HSE06 gives cubic Sc₃MoN₄ (I-43m) a volume per atom of 11 Å³/atom.
r2SCAN+rVV10 predicts that tetragonal ZnIn₂GeAs₄ (I-42m) has a volumetric mass density of 5.51 g/cm³, a decomposition energy (negative if stable) of 26 meV/atom and a crystal binding energy relative to isolated atoms of 3.17 eV per atom.
Boltzmann equation in r2SCAN gives orthorhombic Mg₂CdZnS₄ (Pmn2₁) (temperature: 300) a lattice thermal conductivity (κxx + κyy + κzz)/3 at room temperature in r2SCAN of 8.16 W m-1 K-1, a smallest principal value of the lattice thermal conductivity tensor at room temperature from the Boltzmann transport equation with r²SCAN of 6.55 W m-1 K-1, a ratio of maximum to minimum directional lattice thermal conductivity at room temperature from the Boltzmann transport equation with the r2SCAN functional of 1.49, a mean relative phonon linewidth at room temperature (BTE, r2SCAN) of 1.21 % and a fractional contribution of intermode tunnelling to κph at room temperature from the phonon Boltzmann equation in r2SCAN of 1.75 %.
r2SCAN+D4, for the best-conducting or the mean polarisation gives rhombohedral Tm₄S₃ (R-3m) (remark: above a zero of ε1 at 3.21 eV that is too damped to count) an energy of the lowest-lying plasmon mode for the most conducting or the mean polarization of 18.21 eV.
Boltzmann equation in r2SCAN+U, with Bi's mass set to 87.6 predicts that rhombohedral bismuth ferrite (temperature: 300, mass of: Bi, mass: 87.6) (remark: without scattering by spins) has a b-axis lattice thermal conductivity κl at room temperature from Boltzmann transport theory in r2SCAN+U, with one element assigned a different mass of 4.08 W m-1 K-1 and a c-axis lattice thermal conductivity at room temperature from the Boltzmann transport equation in r2SCAN+U with the atomic mass of one element modified of 4.11 W m-1 K-1.
r²SCAN predicts that orthorhombic Ta₃Al (Cmcm) has a spectral bandwidth of optical hyperbolicity of 0.00 eV, a chroma of 4, a CIELAB L* of 79, an a* (+ red, − green) of -1, a yellowness (b*) of 4 and a lowest principal plasma energy of 2.62 eV.
PBEsol predicts that chromium gallium carbide MAX phase has a formation enthalpy of -0.2 eV per atom.
r2SCAN+rVV10 gives orthorhombic Th₂Se₅ (Pbcn) a bulk modulus B0 of 91 GPa.
r2SCAN with the coupling to phonons predicts that YZrNi2P2 (P63/mmc) has a r2SCAN electronic specific heat coefficient γ, including any spin-orbit correction of 4.93 mJ/(mol K²).
r²SCAN predicts that the (111) face of cubic Pa₂Os₆B (Fm-3m) has a workfunction of 4.8 eV.
HSE06 gives LiMgInO3 (Imm2) a computed direct band gap of 4.52 eV.
strained cells' stresses (r2SCAN) predicts that triclinic BaGa₂SiSe₆ (P1) has a longitudinal elastic stiffness given to AMSET of 51 GPa.
HSE06, intrinsic part, bands filled at 300 K gives tetragonal BaZnSb₂ (I4/mmm) a σSH (HSE06) of -74 ħ/e S/cm and a HSE06 intrinsic SHC for a spin current polarized along its flow direction of 107 ħ/e S/cm.
LDA gives LiRuO3 (R3c) a TD-DFT reflectivity R at λ = 58.4 nm of 12.5 %, a TD-DFT reflectivity R at λ = 30.4 nm of 1.25 %, an inverse absorption coefficient α⁻¹ at 58.4 nm from time-dependent density functional theory of 6.5 nm and an inverse absorption coefficient α⁻¹ at 30.4 nm from time-dependent density functional theory of 15.1 nm.
the Boltzmann equation for a metal (on r2SCAN's electron-phonon coupling, with PBEsol's spin-orbit correction) predicts that orthorhombic Sc₄AsTe₃ (Cmmm) has an electronic mean free path ℓ at room temperature from r²SCAN, with any spin–orbit coupling correction included of 5.3 nm, an intrinsic (phonon-limited) resistivity ρe-ph at room temperature (r²SCAN plus SOC correction, if any) of 45.53 micro-ohm cm, a r2SCAN resistivity of a square wire of width 8 nm at room temperature, including any spin-orbit correction of 58.4 micro-ohm cm, an electron momentum relaxation time at room temperature (Drude model) of 12.4 fs, a resistivity anisotropy ρ_max/ρ_min (r2SCAN, with any spin-orbit correction) of 1.67 and a lowest principal value of ρe-ph at room temperature from r2SCAN with any correction for spin-orbit interaction of 37.45 micro-ohm cm.
PBEsol gives the (11-26) surface of Ti3N2 (R-3c) a surface energy σ of 2.6 J/m2.
r2SCAN's bands with HSE06's correction to the gap (with spin-orbit coupling) predicts that rhombohedral TiNb₃O₆ (R-3) (temperature: 300, carriers: holes, doping: 19) has a computed Eg^SOC of 1.39 eV.
r2SCAN+rVV10 gives orthorhombic KTa₂Te₄ (Pmm2) a modulus of elasticity in shear of 19 GPa and a tensile modulus of 49 GPa.
r²SCAN predicts that monoclinic Ca₄Au₅Ge₃ (Cm) has a formation enthalpy of -0.8 eV per atom.
r²SCAN predicts that the (310) surface of Sc3PbB (Pm-3m) has a workfunction of 3.3 eV.
harmonic phonons in HSE06 (as a correction to r2SCAN's, with PBEsol+U's Born charges) predicts that monoclinic Na₄Mn₅O₁₂ (C2/c) has a HSE06 rms displacement of O along one axis at 298 K of 0.076 Å and an O-projected mean phonon frequency ⟨ω⟩ from HSE06 of 478 cm-1.
r2SCAN+U predicts that orthorhombic Cu₂MgO₃ (Cmmm) has a highest magnetic moment on any atom of 0.57 μ_B, a volume magnetization μ0M of 0.00 T and an energy by which FM order is favored over the best competing order of -147 meV per magnetic atom. As measured, Cu2MgO3 (Pmmn) has an ordered moment of 0.32 μB (for Cu, very low temperature).
r²SCAN predicts that the (001) face of monoclinic Ti₄TaOs (C2/m) has a workfunction of 3.7 eV.
r²SCAN gives rhombohedral La₂NF (R-3m) a magnetic moment of 0.0 μB/atom.